crystal  system  method  remark  energy relative to the average O site (charge +1) [eV]
a-In-Al-Zn-O (In:Al:Zn = 3:1:2) containing an H_i defect  O bonded to In ×1, Al ×1 and Zn ×2, mean of such sites  r2SCAN  a learned potential made the glass; not checked against measurements  0.16
a-In-W-Zn-O (In:W:Zn = 3:1:2) containing an H_i defect  average over O sites having 3 In–O bonds  r2SCAN  a learned potential made the glass; not checked against measurements  -0.32